Computed values

When KFe2S3 in Cmcm is calculated with r2SCAN+rVV10, the total magnetic moment per atom is 0.00 Bohr magnetons per atom. We ran r2SCAN+U on NiSc2O5 (nickel scandium oxide) in #15 and found that its formation enthalpy is -2.63 eV atom⁻¹. We ran r2SCAN meta-GGA on the (021) face of MnOs2O6 (manganese osmium oxide) in #12 and found that its work function is 5.86 eV. When Mg3VO4 (magnesium vanadium oxide) in #10 is calculated with HSE06 hybrid DFT, the calculated E_g is 3.37 eV.